Calculated properties

Compound & Space group & Case & Functional & Remark & Result \\
\hline
tetragonal Ni4IrLa2Sb3 & P-4m2 & neutral vacancy on the La sublattice, 30-atom cell, from the pure elements & DFT-PBEsol & - & E_form 4.29 eV \\
orthorhombic Ag3BrI2 & Imm2 & - & hybrid DFT (HSE06) & - & CBM effective mass 0.23 mₑ \\
Ca2MgS3 & Immm & - & DFT (r2SCAN) & doubtful & CBM effective mass 0.44 mₑ \\
tetragonal CuBaAs & I4_1md & - & rev-vdW-DF2 & doubtful: the gap is so narrow that the bands may be crossed or inverted & computed E_g (direct) 0.171 eV \\
AuPd2InSn2 & P-3m1 & - & DFT-PBEsol & without LO-TO splitting & highest-frequency Γ mode without LO–TO splitting 166 1/cm \\
tetragonal AgVZr & P4/nmm & - & PET-OMat-S (machine-learned potential) & - & average volume per atom 18.1 Å^3/atom \\
TiV2Se6 & - & Fe substituting for V in a sheet, 1 in 6 & DFT-PBEsol & - & electron work function 5.14 eV \\
orthorhombic PdYGe2 (001) surface & Cmcm & 4.3 Å film & DFT (r2SCAN) & - & mean distance to the closest neighbouring atom 2.637 Å; film thickness (nucleus to nucleus) 2.310 Å; shortest interatomic contact 2.506 Å \\